First-principles data

Rh$_3$NiAl$_4$ (space group P4/mmm) was studied in DFT-HSE06, where its density of states N(E) averaged over approximately E$_F$ ± 0.4 eV equals 0.252 states/eV per atom. Within DFT-PBEsol, In$_3$BAs$_2$Sb$_2$ (space group Cm) is found to have a lowest optical-branch frequency at the BZ center (negative for an imaginary mode) of 33.13 cm⁻¹.